First-principles data

According to DFT (PBEsol), a neutral Zn_Sc center (4-fold site) in Sc2ZnO4 in #160 (supercell size: 28 atoms) has a M_tot per cell of 0.996 μB and a largest atomic spin magnetic moment of 0.102 μB.
According to PET-OMat-S (machine-learned potential), Mo3Cr in #123 has a lowest Γ-point phonon frequency excluding acoustic modes (imaginary reported as negative) of 135.2 cm^-1.
According to DFT (PBEsol), the CdAlSbS (11-20) surface in #160 (film 4.3 angstroms in thickness) has a surface energy σ of 0.40 J/m^2.
At the DFT-LDA level, Sn-site vanadium in Ag2SnSe3 in #8 (1 in every 6 substituted) (remark: doubtful: the moment doesn't fit the electron count, so bands are partly filled on this k-mesh) shows a M_tot per cell of 0.751 μB and a largest atomic spin magnetic moment of 0.938 μB.